Calculated properties

Li2Hg2PSb (R3m), -0.5% uniaxial strain along [1-100]
functional: HISS+SOC
V/N: 21.3 A^3/atom

double perovskite TaAlSr$_2$O$_6$ (Fm$\bar{3}$m, cubic), under 8 GPa
functional: HSE
V/N: 11.3 A^3/atom

Pb$_3$BaS$_4$ (Cmmm, orthorhombic), uniaxially strained by -0.8% along [010]
functional: r²SCAN
V/N: 28.1 A^3/atom

CuBa$_3$N$_2$O (P4/mmm, tetragonal)
functional: HSE
V/N: 21.2 A^3/atom

Ga$_2$V$_3$HfC$_2$ (P3m1, trigonal)
functional: r2SCAN+SOC
V/N: 12.8 A^3/atom

BiNiHf (F$\bar{4}$3m, cubic), under biaxial strain of +3% in the (110) plane
functional: mBEEF
V/N: 20.0 A^3/atom

Si$_4$Ge$_3$C (P$\bar{4}$3m, cubic)
functional: GFN1-xTB (tight binding)
V/N: 19.5 A^3/atom

ordered Cd$_{0.2}$Zn$_{0.8}$Te (R3m, rhombohedral)
functional: SevenNet-l3i5 (machine-learned potential)
V/N: 30.9 A^3/atom

Ni$_2$BaSi$_2$N (I4/mmm, tetragonal)
functional: vdW-DF3-opt2
V/N: 15.6 A^3/atom

Cs2SeI4 (I4/mmm), -1.2% biaxial strain in the (001) plane
functional: r²SCAN
V/N: 52.1 A^3/atom

ScYGe$_2$ (Pm, monoclinic)
functional: r²SCAN
V/N: 21.0 A^3/atom

Al$_4$W (I4/m, tetragonal)
functional: GGA-PBEsol
V/N: 15.1 A^3/atom

ZnCd$_2$PbSe$_4$ (Pm, monoclinic)
functional: PET-MAD-S 1.6 (machine-learned potential)
V/N: 28.4 A^3/atom

AlGaNSb (P3m1, trigonal)
functional: SevenNet-l3i5 (machine-learned potential)
V/N: 17.8 A^3/atom

CsSnGaF6 (P1), -2.4% uniaxial strain along [001]
functional: HSE
V/N: 18.9 A^3/atom

NbPt (Amm2)
functional: SCAN+rVV10
V/N: 16.1 A^3/atom

Hf$_2$Nb$_2$GeSi (P4mm, tetragonal)
functional: optB86b-vdW
V/N: 17.9 A^3/atom

ScYO$_3$ (R3c, rhombohedral)
functional: LDA
V/N: 12.2 A^3/atom

Au$_2$Pt$_2$Mo (P$\bar{3}$m1, trigonal), uniaxially strained by -1% along [1$\bar{1}$00]
functional: GGA-PBEsol
V/N: 15.8 A^3/atom

orthorhombic MgCuO2 (Cmme), +1.5% uniaxial strain along [010]
functional: GGA-PBEsol
V/N: 9.4 A^3/atom

CdAg$_2$GeSe$_2$Te$_2$ (C2, monoclinic), uniaxially strained by -1% along [010]
functional: r²SCAN
V/N: 29.1 A^3/atom

HgCd$_2$AsI$_3$ (Pm, monoclinic)
functional: GGA-PBEsol
V/N: 37.3 A^3/atom

Cd$_2$MgSe$_3$ (P6$_3$mc, hexagonal)
functional: OFR2
V/N: 27.4 A^3/atom

Sr$_6$As$_3$ICl$_2$ (C2/m, monoclinic)
functional: r2SCAN+SOC
V/N: 33.1 A^3/atom

Cd$_4$K$_2$RbCsAs$_4$ (C2/m, monoclinic)
functional: PET-OMAD-S (machine-learned potential)
V/N: 31.2 A^3/atom

CdSn$_4$S$_3$Se$_2$ (I4mm, tetragonal)
functional: GGA-PBEsol
V/N: 24.0 A^3/atom

Ag$_2$BaSi$_2$ (I4/mmm, tetragonal)
functional: HSE12s+SOC
V/N: 22.0 A^3/atom

MgCaSrAs$_2$ (Cmc2$_1$, orthorhombic)
functional: optB88-vdW
V/N: 26.6 A^3/atom

SnSc$_2$Te (C2/m, monoclinic)
functional: PET-OMAD-S (machine-learned potential)
V/N: 24.6 A^3/atom

AgAuAl2O4 (P-6m2), at 10 GPa
functional: PET-MAD-S 1.6 (machine-learned potential)
V/N: 10.5 A^3/atom

Ge3SiO8 (Pmmm)
functional: GGA-PBEsol
V/N: 9.0 A^3/atom

Ba2GaNbO6 (Fm-3m)
functional: LDA
V/N: 12.6 A^3/atom